At the r2SCAN+rVV10 level, the (100) surface plane of CsOH·3H2O (P2_1/c) (outermost layer a half layer of H, subsurface a half layer of O, a half layer of H and 2 H) shows an outer atoms move out from slab middle (H) of -0.04 Å.

At the r2SCAN+U level, a neutral O-site vacancy (VO) in Ni4CaO8 (R-3m) (Wyckoff position 6c at (0, 0, 0.22), O-rich limit) shows a formation energy of 1.1 eV.

At the r2SCAN with HSE06 band edges level, a Zn-site vacancy (VZn) in ordered Cd0.2Zn0.8Se0.8S0.2 (Imm2) (crystallographic site 4d, (x, y, z) = (0, 0.2, 0.02)) (remark: further charges may be stable) shows a zero phonon line (electron capture at charge -1) of 1.23 eV, a relaxation energy (electron capture at charge -1) of 0.37 eV, a mean phonon energy (electron capture at charge -1) of 20 meV, a lower bound on the Huang Rhys factor (electron capture at charge -1) of 18.6, a classical barrier to nonradiative capture (electron capture at charge -1) of 0.50 eV and an emission peak if radiative (electron capture at charge -1) of 0.86 eV.

At the r2SCAN with HSE06 band edges level, Ce at the Zr position (CeZr) in ZrO2 (zirconia) (Pca2_1) (remark: further charges may be stable) shows a transition level above valence band (0/-1) of 3.68 eV and a transition level below conduction band (0/-1) of 1.81 eV.

According to DFT (r2SCAN), the (110) surface of Cu2ZnSiSe3S (Cm) (ending in half a plane of Se over Cu, from the bulk band edges) has an ionization energy of 5.5 eV.

At the DFT (r2SCAN) level, the (110) surface plane of Cd2HgO3 (Imm2) (outermost layer a half layer of Hg, subsurface O) shows a work function of 6.0 eV.

According to r2SCAN with HSE06 band edges, Sr on Cs's site in Cs3IO5 (Cmcm) (site 8e at 0.27 0 0, in equilibrium with the phases into which the crystal would decompose) has a formation energy with Fermi level in mid gap of 0.77 eV.

According to r2SCAN+rVV10, Bi2OS2 (C2/m) has an exfoliation energy of 27.5 meV/Å², an exfoliation energy of 119 meV/atom and a layer ionisation energy of 5.49 eV.